## InGaZnO$_4$ (amorphous, low density, 5.24 g/cm³), O atom (neighbours Ga at 1.84 Å (which has 4 O), Zn at 1.85 Å (3 O), Zn at 1.90 Å (3 O); 2.82 Å from the defect) at an O vacancy (charge 0; the missing O was bonded to 1 In and 3 Zn; nearest metals Zn at 1.8 Å, In at 1.9 Å, Zn at 2.3 Å and Zn at 2.7 Å)
HSE06 on r2SCAN geometries results
remark: such values missed their lab check; a learned potential made the glass
electric quadrupole coupling constant C_Q of the O-17 nucleus: 5.64 MHz
quadrupole asymmetry parameter η: 0.27